Simulation summary

According to r²SCAN, Hf₃Mo₃Sb₂Si in P6̄2m, No. 189 has a volume of 18.3 Å³/atom.
At the a calculation of effective masses (r2SCAN on HSE06+D3's structure, without spin-orbit coupling) level, Br₂Ga₃SbSe₂ in Imm2, No. 44 shows a mean hole mass of 0.32 mₑ, a density-of-states mass of the electrons of 0.33 mₑ, an electron mass in the lightest direction of 0.18 mₑ, an electron mass in the heaviest direction of 0.62 mₑ, an electrons' distance to the next band at their edge of 0.93 eV and a density-of-states mass of the holes of 1.19 mₑ.
According to r2SCAN+rVV10, PtZrSe4 in R-3m (temperature: 300) has a lattice thermal conductivity in r2SCAN with dispersion forces at 300 K in the best direction of 31.4 W/(m K), a ratio of the lattice thermal conductivity in r2SCAN with dispersion forces at 300 K in the best direction to that in the worst of 21.3, a mean lattice thermal conductivity with one isotope of each element at 300 K by the Boltzmann equation in r2SCAN of 22.36 W/(m K), a mean width of the phonons, as a share of their frequency, in r2SCAN with dispersion forces at 300 K of 1.2 %, a share of the heat-carrying phonons' scattering that is by four-phonon collisions at 300 K by the Boltzmann equation in r2SCAN of 8 % and a free path beyond which half of the heat is carried at 300 K by the Boltzmann equation in r2SCAN of 108.9 nm.
At the HSE level, BaS₄Ta₂ in Pmm2, No. 25 shows a calculated band gap of 0.94 eV.